AgCd₂AlO₄ [I-42m], vacant cadmium site; HSE (remark: further charges may be stable); transition level above valence band (-1/-2): 0.84 eV; transition level below conduction band (-1/-2): 0.52 eV